Computed values

| compound | symmetry | case | method | calculated minimum direct band gap [eV] |
|---|---|---|---|---|
| LaBi2O4I | P4/mmm | - | HSE06 | 2.461 |
| orthorhombic Rb2SiSb2 | Ibam | - | DD-r2SCANH | 1.766 |
| Ga4AlP2As3 | Imm2 | - | HSE06 | 2.041 |
| monoclinic Sn2SeTe | Cm | +1% uniaxial strain along [100], other dimensions held | MS0 | 0.722 |